| Formula | Symmetry | Functional | Shear modulus [GPa] | Elastic modulus [GPa] |
|---|---|---|---|---|
| La-Cu-In compound La3Cu3In | Cmcm, no. 63 | r²SCAN | 17 | 47 |
| mercury cadmium tantalum selenide Hg3Cd8TaSe12 | P1, no. 1 | r²SCAN+rVV10 | 12 | 33 |
| strontium bismuth oxide Sr4Bi6O19 | I23, no. 197 | r²SCAN | 31 | 78 |
| SSi8Te7 | P-1, no. 2 | r²SCAN+D4 | 14 | 35 |
| praseodymium iridium chloride PrIrCl | R-3m, no. 166 | r²SCAN+rVV10 | 21 | 55 |
| scandium tantalum carbide Sc5TaC4 | C2/m, no. 12 | r²SCAN+rVV10 | 101 | 243 |
| tantalum iron boride TaFeB | P-62m, no. 189 | r²SCAN | 186 | 452 |
| CuGeSi3Zr2 | Cmcm, no. 63 | r²SCAN | 93 | 227 |
| bismuth monotelluride | P-3m1, no. 164 | LDA | 25 | 64 |
| Cu7GaAl4 | P-1 | r²SCAN | 70 | 179 |
| magnesium ruthenium oxide Mg2Ru3O8 | C2/m, no. 12 | r²SCAN+U | 49 | 131 |
| lanthanum bismuth selenide La3BiSe6 | Pnnm, no. 58 | r²SCAN+rVV10 | 29 | 77 |